Calculated properties

| Formula | Space group | System | Functional | Remark | Result |
|---|---|---|---|---|---|
| Sn4Ni3Co | R3, rhombohedral | - | r2SCAN | doubtful: it includes the strain energy of another functional's geometry | ΔH_f 0.1 eV/atom |
| auricupride (Cu3Au) | - | under uniaxial strain of +3% in the [001] direction | EAM (force field) | - | elastic strain energy 3.391 meV per atom; uniaxial stress σ (positive in tension) 2.881 GPa |
| AlGaN2 | P3m1, trigonal | (11-20) biaxial strain, ε = +1% | HSE06@PBE | - | calculated electronic band gap 4.0 eV |
| GeSiC | Imm2, orthorhombic | - | r2SCAN | - | DOS within ~0.2 eV of E_F 0.059 states/eV per atom |
| Al3YSb4 | Pmm2, orthorhombic | - | LDA | - | DOS within ~0.2 eV of E_F 0.372 states/eV per atom |
| hexagonal GST | P-3m1, trigonal | under uniaxial strain of +0.5% in the [1-100] direction | rev-vdW-DF2 | - | average transverse strain -0.130 % |
| TiHfSrBaO6 | Pmm2, orthorhombic | (001) biaxial strain, ε = -4.5% | B3LYP | - | calculated electronic band gap 4.8 eV |
| ScGa3B4O12 | R32 | - | MACE-MPA-0 (machine-learned potential) | - | ΔH_f -2.5 eV/atom |